Task: estimate the DFT (r2SCAN) result for La2PdPtSn4 (Pm).
Answer: mean net atomic charge of La from Bader analysis 1.54 e, mean net atomic charge of Pd from Bader analysis -1.05 e, mean net atomic charge of Pt from Bader analysis -1.49 e and mean net atomic charge of Sn from Bader analysis -0.13 e

Q: What does DFT (r2SCAN) give for Ca2AlSi (P21/m)?
A: The mean net atomic charge of Ca from Bader analysis is 1.35 e, the mean net atomic charge of Al from Bader analysis is -0.26 e and the mean net atomic charge of Si from Bader analysis is -2.44 e.

Q: What does DFT (r2SCAN) give for Cu2CdO4 (I41/a, #88)?
A: The mean net atomic charge of Cu from Bader analysis is 1.26 e, the mean net atomic charge of Cd from Bader analysis is 1.40 e and the mean net atomic charge of O from Bader analysis is -0.98 e.

Task: estimate the r²SCAN+rVV10 result for neptunium triiodide (Cmcm, #63).
Answer: mean net atomic charge of Np from Bader analysis 1.80 e and mean net atomic charge of I from Bader analysis -0.60 e

Task: estimate the DFT (r2SCAN) result for PdPt5B3 (C2/m, #12).
Answer: mean net atomic charge of Pd from Bader analysis 0.07 e, mean net atomic charge of Pt from Bader analysis -0.25 e and mean net atomic charge of B from Bader analysis 0.39 e

Task: estimate the r²SCAN+U result for Mg30MnFeO32 (Pmmm, #47).
Answer: mean net atomic charge of Mg from Bader analysis 1.74 e, mean net atomic charge of Mn from Bader analysis 1.46 e, mean net atomic charge of Fe from Bader analysis 1.39 e and mean net atomic charge of O from Bader analysis -1.72 e

Task: estimate the DFT (r2SCAN) result for MgAg4Al (Amm2, #38).
Answer: mean net atomic charge of Mg from Bader analysis 1.58 e, mean net atomic charge of Ag from Bader analysis -0.60 e and mean net atomic charge of Al from Bader analysis 0.81 e

Q: What does r²SCAN+rVV10 give for NiV2Se5 (Cmcm, #63)?
A: The mean net atomic charge of Ni from Bader analysis is 0.16 e, the mean net atomic charge of V from Bader analysis is 1.40 e and the mean net atomic charge of Se from Bader analysis is -0.59 e.

Q: What does DFT (r2SCAN) give for Y2PdPt2 (P4/mbm, #127)?
A: The mean net atomic charge of Y from Bader analysis is 1.80 e, the mean net atomic charge of Pd from Bader analysis is -0.67 e and the mean net atomic charge of Pt from Bader analysis is -1.47 e.

Q: What does r²SCAN+rVV10 give for wurtzite indium bismuthide?
A: The mean net atomic charge of In from Bader analysis is 0.43 e and the mean net atomic charge of Bi from Bader analysis is -0.43 e.

Task: estimate the DFT (r2SCAN) result for Li3Mg13 (Amm2, #38).
Answer: mean net atomic charge of Li from Bader analysis 0.84 e

Q: What does DFT (r2SCAN) give for ScZrFe2Si2C (Cm, #8)?
A: The mean net atomic charge of Sc from Bader analysis is 1.62 e, the mean net atomic charge of Zr from Bader analysis is 1.70 e, the mean net atomic charge of Fe from Bader analysis is -0.29 e, the mean net atomic charge of Si from Bader analysis is -0.63 e and the mean net atomic charge of C from Bader analysis is -1.48 e.

Task: estimate the DFT (r2SCAN) result for Ba7Ca5 (Cmmm, #65).
Answer: mean net atomic charge of Ba from Bader analysis 0.34 e and mean net atomic charge of Ca from Bader analysis -0.48 e

Q: What does DFT (r2SCAN) give for ZnGa8Al2 (P4/mmm, #123)?
A: The mean net atomic charge of Zn from Bader analysis is -0.05 e, the mean net atomic charge of Ga from Bader analysis is -0.17 e and the mean net atomic charge of Al from Bader analysis is 0.70 e.

Q: What does DFT (r2SCAN) give for Gd3BiO7 (Cmcm, #63)?
A: The mean net atomic charge of Gd from Bader analysis is 2.19 e, the mean net atomic charge of Bi from Bader analysis is 2.62 e and the mean net atomic charge of O from Bader analysis is -1.31 e.

Q: What does DFT (r2SCAN) give for Hf2ZnGe (P21/m, #11)?
A: The mean net atomic charge of Hf from Bader analysis is 1.40 e, the mean net atomic charge of Zn from Bader analysis is -1.18 e and the mean net atomic charge of Ge from Bader analysis is -1.62 e.

Task: estimate the DFT (r2SCAN) result for Y2RuRhGe2 (Pmc21).
Answer: mean net atomic charge of Y from Bader analysis 1.66 e, mean net atomic charge of Ru from Bader analysis -1.04 e, mean net atomic charge of Rh from Bader analysis -1.12 e and mean net atomic charge of Ge from Bader analysis -0.58 e

Task: estimate the DFT (r2SCAN) result for Sc2GaC (C2/c).
Answer: mean net atomic charge of Sc from Bader analysis 1.65 e, mean net atomic charge of Ga from Bader analysis -1.08 e and mean net atomic charge of C from Bader analysis -2.21 e

Q: What does DFT (r2SCAN) give for Ag4MgF7 (C2/m, #12)?
A: The mean net atomic charge of Ag from Bader analysis is 0.89 e, the mean net atomic charge of Mg from Bader analysis is 1.79 e and the mean net atomic charge of F from Bader analysis is -0.77 e.

Q: What does r²SCAN+U give for Cr(Se2O5)(HSeO3) (Pnma, #62)?
A: The mean net atomic charge of Cr from Bader analysis is 1.94 e, the mean net atomic charge of H from Bader analysis is 0.62 e, the mean net atomic charge of Se from Bader analysis is 2.10 e and the mean net atomic charge of O from Bader analysis is -1.11 e.

Task: estimate the r²SCAN+rVV10 result for TlPbAcBr6 (P42nm, #102).
Answer: mean net atomic charge of Tl from Bader analysis 0.71 e, mean net atomic charge of Pb from Bader analysis 1.24 e, mean net atomic charge of Ac from Bader analysis 2.18 e and mean net atomic charge of Br from Bader analysis -0.69 e

Task: estimate the DFT (r2SCAN) result for TaFeB4 (P6/mmm).
Answer: mean net atomic charge of Ta from Bader analysis 1.58 e, mean net atomic charge of Fe from Bader analysis 0.88 e and mean net atomic charge of B from Bader analysis -0.62 e

Task: estimate the DFT (r2SCAN) result for LaErO3 (Pnma).
Answer: mean net atomic charge of La from Bader analysis 2.11 e, mean net atomic charge of Er from Bader analysis 2.15 e and mean net atomic charge of O from Bader analysis -1.42 e

Task: estimate the DFT (r2SCAN) result for Ag4Au5 (I4/mmm, #139).
Answer: mean net atomic charge of Ag from Bader analysis 0.22 e and mean net atomic charge of Au from Bader analysis -0.18 e